At the DFT (r2SCAN) level, BiScSbO6 in P-31c shows a ρλ product along the least favorable axis of 43.2 ×10⁻¹⁶ Ω m².